| Crystal | Space group | Method | Wavelength at the reflectance minimum [nm] | dip reflectivity R_dip [%] |
|---|---|---|---|---|
| Sc5Rh6Sn | Immm | r2SCAN | 430 | 32 |
| SrAg2Al | P6_3/mmc | r2SCAN | 620 | 58 |
| MnFe3Co4 | Im-3m | r2SCAN | 530 | 51 |
| Sc2Pd8Te | P4/mmm | r2SCAN | 480 | 54 |
| Mg3Pd12Ag | P4/mmm | r2SCAN | 510 | 58 |
| ScTiN2 | P4/mmm | r2SCAN | 650 | 15 |
| Fe2AlSi | Fm-3m | r2SCAN | 420 | 40 |
| FeAgZn2 | R-3m | r2SCAN | 460 | 51 |
| La3RuC3 | Cmcm | r2SCAN | 630 | 37 |
| CuInO3 | R3m | r2SCAN | 620 | 25 |
| Mo2PdPt3 | Pmm2 | r2SCAN | 700 | 60 |
| Sc6Ru5As | Immm | r2SCAN | 480 | 42 |
| Pd2CuAl3 | P4/mmm | r2SCAN | 600 | 46 |
| SrCaNi4Si2 | P-6m2 | r2SCAN | 570 | 43 |
| Ti6Sn2Sb | P-62m | r2SCAN | 590 | 43 |
| ScZnAl | P6_3/mmc | r2SCAN | 420 | 38 |
| Ti3Pt4Zn2 | C2/m | r2SCAN | 420 | 44 |
| Tm4Ir7Ge6 | Im-3m | r2SCAN | 400 | 47 |
| ScCrRh2 | P4/mmm | r2SCAN | 390 | 41 |
| Ti6CO2 | Pnnm | r2SCAN | 400 | 45 |
| Sr3In2Ga9 | Immm | r2SCAN | 670 | 59 |
| Hf2SiP3 | P-4m2 | r2SCAN | 690 | 43 |
| Ca2Rh3Ga | R-3m | r2SCAN | 720 | 59 |
| ScNi2Ag | P4/mmm | r2SCAN | 420 | 56 |